Simulation summary

RPA@r2SCAN gives tungsten monophosphide in I41md an energy relative to the Pnma structure of 12.58 meV/atom.
PET-MAD-S 1.6 (machine-learned potential) gives SnBr2 in P42/mnm (remark: doubtful: it includes the strain energy of another functional's geometry) an energy relative to the Pnma structure of 32.33 meV/atom.
r2SCAN+rVV10 gives rhodium monogermanide in P63mc (remark: doubtful: it includes the strain energy of another functional's geometry) an energy relative to the Pnma structure of 628.5 meV/atom.